First-principles data

When NbMn6Al2Ge4 [P6/mmm] is calculated with r2SCAN, the E_form is -0.18 eV per atom.
We ran r2SCAN on Mg2Ru5Sn3 [P4/mmm] (remark: the magnetic order is undecided) and found that its magnetization M is 0.07 μB/atom.
We ran PBE on Ca3Ti3Ni4Si4 [P-3m1] and found that its mean atomic volume is 19.9 A^3/atom.
When V2NiC2 [I4/mmm] is calculated with r2SCAN, the density ρ is 6.36 g/cm³, the ΔE vs. competing phases is 41 meV atom⁻¹, the atomisation energy per atom is 6.29 eV per atom and the electronic density of states at the Fermi level N(EF) is 0.44 per eV per atom.